Simulation summary

We ran r²SCAN on rhombohedral B$_{22}$P$_3$S$_4$ in No. 166 and found that its G is 57 GPa and its Young's modulus (Y) is 134 GPa.
When tetragonal As$_{12}$HgSi$_6$Zn$_5$ in No. 82 is calculated with r²SCANh, the theoretical E$_g$ is 1.87 eV.
When tetragonal Ag$_3$GaIn$_8$ in No. 139 is calculated with r²SCAN, the avg. imaginary dielectric constant from band-to-band transitions (800–2500 nm) is 50.7, the spectrally averaged (700–1350 nm) volume-normalised absorption of a small nanosphere in water is 2.4 μm² per μm³ and the spectrally averaged (400–700 nm) volume-normalised absorption of a small nanosphere in water is 7.8 μm² per μm³.
We ran r²SCAN on tetragonal C$_2$FeSc$_2$ in No. 139 and found that its bulk modulus K is 140 GPa.
We ran r²SCAN+rVV10 on the trigonal NaS$_3$Sc$_2$ (01$\bar{1}$2) surface in No. 164 and found that its vacuum work function is 3.15 eV.
When orthorhombic ordered Hg$_{0.5}$Cd$_{0.5}$P$_2$ in No. 20 is calculated with r²SCAN+rVV10, the bulk modulus K is 48 GPa.
When cubic AgNbO$_6$W in No. 216 (temperature: 600) is calculated with self-consistent phonons (a learned potential corrected by r²SCAN+U, on DFT's structure as the potential relaxed it when warm), the dynamical stabilization temperature from SCPH with an r2SCAN+U-corrected potential is 570 K and the anharmonicity measure σ without zero-point motion at 600 K from SCPH with an r2SCAN+U-corrected potential is 0.64.
We ran revTPSS on orthorhombic BaOs$_2$Si$_2$ in No. 70 and found that its enthalpy of formation is -0.40 eV/atom.